| formula | case | method | remark | result |
|---|---|---|---|---|
| amorphous HfO2 with 6.7 OH per 100 Å² of surface | (cyclopentadienyl)tris(dimethylamido)hafnium adsorbed on a full inhibitor layer of butanethiol (bound by BuSH + OH* → C4H9S* + H2O; 3.3 per nm²), cell footprint 1.19 nm² | transition-state theory on ωB97M-V//r2SCAN+rVV10 | not checked against measurements; one patch of a glass that a learned potential made; with estimated vibrations | Arrhenius desorption activation energy of the intact molecule at 250 °C 0.89 eV; log10 of the first-order rate constant for molecular desorption in s⁻¹ at 150 °C 8.4; log10 of the first-order rate constant for molecular desorption in s⁻¹ at 250 °C 10.5; log10 of the first-order rate constant for molecular desorption in s⁻¹ at 350 °C 11.9 |
| amorphous Al2O3 with 7.2 OH per nm² | bis(cyclopentadienyl)dihydridomolybdenum adsorbed on a full inhibitor layer of bis(dimethylamino)dimethylsilane (bound by SiMe2(NMe2)2 + H* → SiC4H12N* + C2H7N; 1.8 per nm²), less one molecule per cell,, 1.11 nm² cell | transition-state theory on optB88-vdW//r2SCAN+rVV10 | not checked against measurements; one patch of a glass that a learned potential made; the slab has a lower form; with estimated vibrations | Arrhenius desorption activation energy of the intact molecule at 250 °C 1.18 eV; log10 of the first-order rate constant for molecular desorption in s⁻¹ at 150 °C 3.0; log10 of the first-order rate constant for molecular desorption in s⁻¹ at 250 °C 5.7; log10 of the first-order rate constant for molecular desorption in s⁻¹ at 350 °C 7.5 |
| O-precovered W(110) (θ = 0.5 ML, threefold hollows, 2×1 structure) | tetrakis(dimethylamido)hafnium adsorbed, cell footprint 1.13 nm² | transition-state theory on r2SCAN+rVV10 | not checked against measurements; the adsorbed molecule has a nearly broken bond | Arrhenius desorption activation energy of the intact molecule at 250 °C 2.90 eV; log10 of the prefactor of molecular desorption in s⁻¹ at 250 °C 24.1; log10 of the first-order rate constant for molecular desorption in s⁻¹ at 150 °C -10.5; log10 of the first-order rate constant for molecular desorption in s⁻¹ at 250 °C -3.9; log10 of the first-order rate constant for molecular desorption in s⁻¹ at 350 °C 0.6; log10 of the first-order rate constant for molecular desorption in s⁻¹ at 450 °C 3.8 |
| bare TiN(100) | HfCl4 adsorbed on a full inhibitor layer of ethanol (bound by EtOH → C2H5O* + ½ H2; 6.7 per nm²), less one molecule per cell,, 1.78 nm² cell | transition-state theory on optB88-vdW//r2SCAN+rVV10 | not checked against measurements; it binds more strongly between the inhibitors; with estimated vibrations | Arrhenius desorption activation energy of the intact molecule at 250 °C 0.56 eV; log10 of the first-order rate constant for molecular desorption in s⁻¹ at 150 °C 9.7; log10 of the first-order rate constant for molecular desorption in s⁻¹ at 250 °C 11.0; log10 of the first-order rate constant for molecular desorption in s⁻¹ at 350 °C 11.9 |
| methylated amorphous SiO2 with 2.8 Si-CH3/nm² and 1.4 OH/nm² (model of SiOCH) | RuO4 adsorbed on a full inhibitor layer of butylphosphonic acid (bound by BuPO3H2 + OH* → PC4H10O3* + H2O; 0.7 per nm²), cell footprint 1.45 nm² | transition-state theory on ωB97M-V//r2SCAN+rVV10 | not checked against measurements; one patch of a glass that a learned potential made; the slab may have a lower form; with estimated vibrations | Arrhenius desorption activation energy of the intact molecule at 250 °C 0.29 eV; log10 of the first-order rate constant for molecular desorption in s⁻¹ at 150 °C 12.0; log10 of the first-order rate constant for molecular desorption in s⁻¹ at 250 °C 12.6; log10 of the first-order rate constant for molecular desorption in s⁻¹ at 350 °C 13.1 |
| amorphous Si3N4 surface with 4.3 NH2 nm⁻² and 4.3 NH nm⁻² | MoOF4 adsorbed on a full inhibitor layer of acetylacetone (enol) (bound by Hacac + NH2* → C5H7O2* + NH3; 3.4 per nm²), less one molecule per cell,, cell footprint 1.16 nm² | transition-state theory on r2SCAN+rVV10 | not checked against measurements; one patch of a glass that a learned potential made; the slab has a lower form; with estimated vibrations | Arrhenius desorption activation energy of the intact molecule at 400 °C 1.28 eV; log10 of the prefactor of molecular desorption in s⁻¹ at 400 °C 17.5; log10 of the first-order rate constant for molecular desorption in s⁻¹ at 250 °C 5.1; log10 of the first-order rate constant for molecular desorption in s⁻¹ at 400 °C 7.9; log10 of the first-order rate constant for molecular desorption in s⁻¹ at 550 °C 9.6 |
| bare (0001) face of ruthenium | tetrakis(dimethylamido)hafnium adsorbed on a full inhibitor layer of 2,2,6,6-tetramethyl-3,5-heptanedione (enol) (bound by Hthd → C11H19O2* + ½ H2; 1.9 per nm²), less one molecule per cell,, cell footprint 1.57 nm² | transition-state theory on r2SCAN+rVV10 | not checked against measurements; with estimated vibrations | Arrhenius desorption activation energy of the intact molecule at 250 °C 1.27 eV; log10 of the prefactor of molecular desorption in s⁻¹ at 250 °C 23.6; log10 of the first-order rate constant for molecular desorption in s⁻¹ at 150 °C 8.4; log10 of the first-order rate constant for molecular desorption in s⁻¹ at 250 °C 11.4 |
| bare (111) face of copper | RuO4 adsorbed on a full inhibitor layer of 3-hexyne (bound by hexyne → C6H9* + ½ H2; 2.7 per nm²), cell footprint 1.48 nm² | transition-state theory on optB88-vdW//r2SCAN+rVV10 | not checked against measurements; the inhibitors move aside, over an unknown barrier; with estimated vibrations | Arrhenius desorption activation energy of the intact molecule at 250 °C 2.80 eV; log10 of the first-order rate constant for molecular desorption in s⁻¹ at 150 °C -16.4; log10 of the first-order rate constant for molecular desorption in s⁻¹ at 250 °C -10.0; log10 of the first-order rate constant for molecular desorption in s⁻¹ at 350 °C -5.6 |